DFT results

HSE06//r2SCAN+rVV10 gives the removal of one surface atom as SiH4(g) on H adsorbed on clean Si(111)-2×2 (adatom and rest-atom structure), 5.2 atoms/nm² (cell area 1.53 nm²) (remark: not checked against measurements; a rebuilt layer, which a real surface needn't reach; an upper bound) a ΔE_removal at the most favorable site found, with any ligands drawn from the surface of 5.28 eV. HSE06//r2SCAN+rVV10 predicts that the removal of one surface atom as GeH(g) on initially bare Si0.5Ge0.5(100), with buckled dimers (p(2×2)), after adsorbing 4.9 HCl per nm² (1.23 nm² cell) (remark: not checked against measurements; a rebuilt layer, which a real surface needn't reach; an upper bound; one random arrangement of the alloy) has a ΔE_removal at the most favorable site found, with any ligands drawn from the surface of 5.21 eV. rev-vdW-DF2//r2SCAN+rVV10 predicts that the removal of one surface atom as C(g) on initially bare diamond(100), with symmetric dimers (2×1), after adsorbing 1.0 O per nm² (1.01 nm² cell) (remark: not checked against measurements; an upper bound; its electronic state is in doubt; r2SCAN+rVV10's magnetism here may be an artefact) has a ΔE_removal at the most favorable site found, with any ligands drawn from the surface of 7.53 eV. r2SCAN+rVV10 predicts that the removal of one surface atom as AlCl3(g) on initially unpassivated aluminum (111) surface with chlorine adsorbed to an areal density of 14.5 atoms/nm² (cell area 0.83 nm²) (remark: not checked against measurements; a rebuilt layer, which a real surface needn't reach; an upper bound) has a ΔE_removal at the most favorable site found, with any ligands drawn from the surface of 0.95 eV. r2SCAN+rVV10 gives the removal of one surface atom as H2O(g) on initially clean wurtzite ZnO(10-10) surface after adsorption of 11.9 H atoms per nm² (cell area 1.34 nm²) (remark: not checked against measurements; an upper bound) a ΔE_removal at the most favorable site found, with any ligands drawn from the surface of 1.79 eV. rev-vdW-DF2//r2SCAN+rVV10 gives the removal of one surface atom as TiF(g) on TiN(111), with a full layer of O in the places of the next N, after adsorbing 9.7 F per nm² (0.93 nm² cell) (remark: not checked against measurements; a rebuilt layer, which a real surface needn't reach; an upper bound) a ΔE_removal at the most favorable site found, with any ligands drawn from the surface of 8.10 eV. RPBE//r2SCAN+rVV10 predicts that the removal of one surface atom as RuOF4(g) on F/O/Ru(0001) coadsorption system (15.9 F/nm² added to 1/4 ML of hcp-site O in a 2×2 pattern) (cell area 1.01 nm²) (remark: not checked against measurements; a rebuilt layer, which a real surface needn't reach; an upper bound) has a ΔE_removal at the most favorable site found, with any ligands drawn from the surface of 1.03 eV. rev-vdW-DF2//r2SCAN+rVV10 predicts that the removal of one surface atom as RuBr4(g) on RuAl(110) + 16.0 Br/nm² (adsorbed on the bare surface) (cell area 1.00 nm²) (remark: not checked against measurements; a rebuilt layer, which a real surface needn't reach; an upper bound; r2SCAN+rVV10's magnetism here may be an artefact) has a ΔE_removal at the most favorable site found, with any ligands drawn from the surface of 3.09 eV. rev-vdW-DF2//r2SCAN+rVV10 predicts that the removal of one surface atom as InF3(g) on initially bare bixbyite In2O3(111), after replacing 3.4 O per nm² by 2 F each (1.78 nm² cell) (remark: not checked against measurements; a rebuilt layer, which a real surface needn't reach; an upper bound) has a ΔE_removal at the most favorable site found, with any ligands drawn from the surface of 5.33 eV. rev-vdW-DF2//r2SCAN+rVV10 predicts that the removal of one surface atom as GeH4(g) on H/Ge(100), coverage 6.3 H nm⁻², adsorbed on the clean p(2×2) buckled-dimer reconstruction (cell area 1.28 nm²) (remark: not checked against measurements; an upper bound) has a ΔE_removal at the most favorable site found, with any ligands drawn from the surface of 3.40 eV. HSE06//r2SCAN+rVV10 predicts that the removal of one surface atom as AlBr3(g) on rearranged model of amorphous Al2O3 with OH termination in which bromine replaces 3.6 OH groups per square nanometer (cell area 1.11 nm²) (remark: not checked against measurements; a rebuilt layer, which a real surface needn't reach; an upper bound; one patch of a glass that a learned potential made) has a ΔE_removal at the most favorable site found, with any ligands drawn from the surface of 5.38 eV. rev-vdW-DF2//r2SCAN+rVV10 gives the removal of one surface atom as CuO(g) on initially unpassivated copper (110) surface with oxygen adsorbed to an areal density of 16.7 atoms/nm² (cell area 0.72 nm²) (remark: not checked against measurements; a rebuilt layer, which a real surface needn't reach; an upper bound; r2SCAN+rVV10's magnetism here may be an artefact) a ΔE_removal at the most favorable site found, with any ligands drawn from the surface of 5.13 eV. rev-vdW-DF2//r2SCAN+rVV10 predicts that the removal of one surface atom as H2O(g) on HBr/TiO2(110) (rutile, 3.5 molecules nm⁻² adsorbed on the clean surface) (cell area 1.15 nm²) (remark: not checked against measurements; an upper bound; sensitive to the slab's thickness) has a ΔE_removal at the most favorable site found, with any ligands drawn from the surface of 2.01 eV. RPBE//r2SCAN+rVV10 predicts that the removal of one surface atom as SnF4(g) on hydroxylated rutile SnO2(110), with 4.7 terminal OH and 4.7 bridging OH per nm², after adsorbing 6.2 HF per nm² (cell area 1.29 nm²) (remark: not checked against measurements; an upper bound; sensitive to the slab's thickness) has a ΔE_removal at the most favorable site found, with any ligands drawn from the surface of 3.45 eV. r2SCAN+rVV10 gives the removal of one surface atom as GaF3(g) on fluorinated β-Ga2O3(010) (rearranged, terminal + bridging F) with 5.8 HF/nm² adsorbed (cell area 1.37 nm²) (remark: not checked against measurements; a rebuilt layer, which a real surface needn't reach; an upper bound) a ΔE_removal at the most favorable site found, with any ligands drawn from the surface of 3.13 eV. rev-vdW-DF2//r2SCAN+rVV10 gives the removal of one surface atom as AlF3(g) on NiAl(110) + 17.3 F/nm² (adsorbed on the bare surface) (cell area 0.92 nm²) (remark: not checked against measurements; a rebuilt layer, which a real surface needn't reach; an upper bound) a ΔE_removal at the most favorable site found, with any ligands drawn from the surface of 2.43 eV.